Task: estimate the LAK on r2SCAN geometries result for a Zn atom (bonded to 4 O and 1 H; to 4 O without the defect; 2.24 Å from the defect) at interstitial H (charge -1; as H on metal; nearest metals Zn at 1.6 Å, Ga at 2.0 Å, Zn at 2.2 Å, Zn at 2.8 Å and Ga at 2.9 Å) in amorphous InGaZnO4 cooled from the melt at 3 K/ps (remark: such values missed their lab check; a learned potential made the glass; usually not the lowest form at this charge).
Answer: C_Q (e²qQ/h) of ⁶⁷Zn 33.3 MHz

Task: estimate the LAK on r2SCAN geometries result for a Zn atom (bonded to 4 O at 1.90 to 1.98 Å) in amorphous In-Ga-Zn-O (In:Ga:Zn = 1:4:1) (quenched, defect-free, sample ID 2) (remark: such values missed their lab check; a learned potential made the glass).
Answer: C_Q (e²qQ/h) of ⁶⁷Zn 14.7 MHz

Task: estimate the r²SCAN result for a Zn atom (bonded to 4 O; to 5 O without the defect; 2.53 Å from the defect) at an O vacancy (charge +2; the missing O was bonded to 2 In, 1 Ga and 1 Zn; nearest metals Ga at 2.1 Å, In at 2.3 Å, Zn at 2.5 Å, In at 2.7 Å and Ga at 3.6 Å) in amorphous In-Ga-Zn oxide (In:Ga:Zn = 1:3:2) (remark: such values missed their lab check; a learned potential made the glass; includes a lasting rearrangement of the glass).
Answer: C_Q (e²qQ/h) of ⁶⁷Zn 30.7 MHz and EFG tensor asymmetry 0.02

Q: What does LAK on r2SCAN geometries give for a Zn atom (bonded to 4 O at 1.92 to 2.13 Å) in amorphous In-Zn-O with In:Zn = 1:2 (quenched, defect-free, sample ID 2) (remark: such values missed their lab check; a learned potential made the glass)?
A: The C_Q (e²qQ/h) of ⁶⁷Zn is 41.5 MHz.

Q: What does HSE06 on r2SCAN geometries give for a Zn atom (bonded to 4 O; 3.88 Å from the defect) at an O vacancy holding two H (charge 0; as two H on metals; the missing O was bonded to 1 In, 1 Ga and 1 Zn; nearest metals Zn at 1.9 Å, Ga at 1.9 Å, In at 2.3 Å, Zn at 3.4 Å and Zn at 3.5 Å) in amorphous In-Ga-Zn-O (In:Ga:Zn = 5:1:6) (remark: such values missed their lab check; a learned potential made the glass)?
A: The C_Q (e²qQ/h) of ⁶⁷Zn is 35.1 MHz.

Q: What does HSE06 on r2SCAN geometries give for a Zn atom (bonded to 4 O; 2.47 Å from the defect) at interstitial H (charge -1; as a hydroxyl; nearest metals Zn at 2.5 Å, In at 2.5 Å, Zn at 2.6 Å, Zn at 2.6 Å and In at 2.7 Å) in amorphous In-Ga-Zn-O (In:Ga:Zn = 1:1:4) (remark: such values missed their lab check; a learned potential made the glass; it may ionize in a larger cell; metals trap two of the electrons, and in HSE06 such forms are almost never as stable as charge +1; includes a lasting rearrangement of the glass)?
A: The C_Q (e²qQ/h) of ⁶⁷Zn is 37.0 MHz.

Q: What does LAK on r2SCAN geometries give for a Zn atom (bonded to 4 O; 3.52 Å from the defect) at interstitial H (charge -1; as a hydroxyl; nearest metals Zn at 2.5 Å, Zn at 2.6 Å, Ga at 2.9 Å, In at 3.4 Å and Ga at 3.5 Å) in amorphous In-Ga-Zn-O (In:Ga:Zn = 1:1:2) (remark: such values missed their lab check; a learned potential made the glass; metals trap two of the electrons, and in HSE06 such forms are almost never as stable as charge +1)?
A: The C_Q (e²qQ/h) of ⁶⁷Zn is -14.3 MHz.

Q: What does r²SCAN give for a Zn atom (with a share of the trapped electrons; neighbours O at 1.97, 1.99 and 2.14 Å; nearest metal Zn at 2.54 Å; 1.82 Å from the defect) at an O vacancy (charge 0; the missing O was bonded to 1 In and 3 Zn; nearest metals Zn at 1.4 Å, Zn at 1.8 Å, In at 2.0 Å, Zn at 2.5 Å and Zn at 3.1 Å) in amorphous In-Zn-O with In:Zn = 1:3 (remark: such values missed their lab check; a learned potential made the glass; the structure isn't a minimum in HSE06)?
A: The C_Q (e²qQ/h) of ⁶⁷Zn is 15.8 MHz and the EFG tensor asymmetry is 0.34.

Q: What does HSE06 on r2SCAN geometries give for a Zn atom (with a share of the trapped electrons; neighbours O at 1.89, 2.01 and 2.03 Å; nearest metal In at 2.64 Å; 3.81 Å from the defect) at interstitial H (charge -1; as a hydroxyl; nearest metals Ga at 2.4 Å, Ga at 2.5 Å, In at 2.6 Å, Zn at 3.0 Å and In at 3.1 Å) in amorphous In-Ga-Zn-O (In:Ga:Zn = 5:1:3) (remark: such values missed their lab check; a learned potential made the glass; it may ionize in a larger cell; metals trap two of the electrons, and in HSE06 such forms are almost never as stable as charge +1; includes a lasting rearrangement of the glass)?
A: The C_Q (e²qQ/h) of ⁶⁷Zn is -23.4 MHz and the EFG tensor asymmetry is 0.55.

Q: What does LAK on r2SCAN geometries give for a Zn atom (bonded to 4 O; 3.34 Å from the defect) at an O vacancy holding one H (charge +1; as H on metal; the missing O was bonded to 1 In and 3 Zn; nearest metals Zn at 1.9 Å, Zn at 2.0 Å, In at 2.4 Å, Zn at 2.8 Å and Zn at 3.1 Å) in amorphous In-Zn-O with In:Zn = 1:5 (remark: such values missed their lab check; a learned potential made the glass)?
A: The C_Q (e²qQ/h) of ⁶⁷Zn is 25.6 MHz.

Task: estimate the LAK on r2SCAN geometries result for a Zn atom (bonded to 4 O; 3.64 Å from the defect) at an O vacancy holding one H (charge +1; as H on metal; the missing O was bonded to 4 In; nearest metals In at 2.0 Å, In at 2.3 Å, In at 2.5 Å, In at 2.7 Å and In at 3.6 Å) in amorphous In-Ga-Zn-O (In:Ga:Zn = 2:1:1) (remark: such values missed their lab check; a learned potential made the glass).
Answer: C_Q (e²qQ/h) of ⁶⁷Zn -15.5 MHz

Task: estimate the HSE06 on r2SCAN geometries result for a Zn atom (bonded to 5 O; 3.78 Å from the defect) at interstitial H (charge -1; as H on metal; nearest metals Zn at 1.7 Å, Zn at 1.9 Å, Ga at 2.4 Å, Ga at 3.2 Å and Zn at 3.3 Å) in amorphous Ga-Zn-O with Ga:Zn = 1:1 (remark: such values missed their lab check; a learned potential made the glass; usually not the lowest form at this charge; the sign means little, as η is near 1).
Answer: C_Q (e²qQ/h) of ⁶⁷Zn -15.5 MHz

Q: What does HSE06 on r2SCAN geometries give for a Zn atom (bonded to 3 O; to 4 O without the defect; 2.66 Å from the defect) at an O vacancy (charge 0; the missing O was bonded to 2 In, 1 Ga and 1 Zn; nearest metals Ga at 1.7 Å, In at 2.1 Å, In at 2.4 Å, Zn at 2.7 Å and Zn at 2.9 Å) in amorphous In-Ga-Zn-O (In:Ga:Zn = 2:1:3) (remark: such values missed their lab check; a learned potential made the glass; it may ionize in a larger cell)?
A: The C_Q (e²qQ/h) of ⁶⁷Zn is 56.5 MHz.

Task: estimate the LAK on r2SCAN geometries result for a Zn atom (bonded to 4 O at 1.91 to 2.09 Å) in amorphous In-Zn-O with In:Zn = 1:1 (quenched, defect-free, sample ID 4) (remark: such values missed their lab check; a learned potential made the glass).
Answer: C_Q (e²qQ/h) of ⁶⁷Zn 16.7 MHz

Q: What does HSE06 on r2SCAN geometries give for a Zn atom (bonded to 4 O; 3.42 Å from the defect) at interstitial H (charge -1; as H on metal; nearest metals Ga at 1.6 Å, Zn at 1.8 Å, Zn at 2.8 Å, Ga at 2.9 Å and Ga at 2.9 Å) in amorphous Ga-Zn-O with Ga:Zn = 1:2 (remark: such values missed their lab check; a learned potential made the glass; usually not the lowest form at this charge)?
A: The C_Q (e²qQ/h) of ⁶⁷Zn is -16.9 MHz.

Task: estimate the HSE06 on r2SCAN geometries result for a Zn atom (bonded to 4 O; 2.89 Å from the defect) at an O vacancy holding one H (charge -1; as H on metal; the missing O was bonded to 1 In, 1 Ga and 2 Zn; nearest metals In at 1.4 Å, In at 2.1 Å, In at 2.1 Å, Zn at 3.0 Å and Ga at 3.4 Å) in amorphous In-Ga-Zn-O (In:Ga:Zn = 4:2:3) (remark: such values missed their lab check; a learned potential made the glass; metals trap two of the electrons, and in HSE06 such forms are almost never as stable as charge +1).
Answer: C_Q (e²qQ/h) of ⁶⁷Zn 37.6 MHz